Compound, Symmetry, System, Theory, Magnetic-ion contribution to the states at the poorer edge of that gap [%]
Sr₅Mn₅O₁₃, "P4/m, No. 83", "double counting: following, kelvin: 600", PBEsol+DMFT at 600 K, 55
Ca₂CoVO₅, "Ima2, No. 46", "double counting: following, kelvin: 600", PBEsol+DMFT at 600 K, 82
kagome-staircase Mn₃V₂O₈, -, -, PBEsol+DMFT at 600 K, 1
Rb₂MnCl₅, "Cmcm, No. 63", "double counting: following, kelvin: 600", PBEsol+DMFT at 600 K, 47
flinkite (Mn₃(AsO₄)(OH)₄), -, -, PBEsol+DMFT at 600 K, 57
Sr₃NiTaO₇, "Cmcm, No. 63", "double counting: following, kelvin: 600", PBEsol+DMFT at 600 K, 0.0
Sr₂MgMn₂Sb₂O₂, "I4/mmm, No. 139", "double counting: following, kelvin: 600", PBEsol+DMFT at 600 K, 30
T′-phase La₂CuO₄, -, "double counting: following, kelvin: 600", PBEsol+DMFT at 600 K, 0.0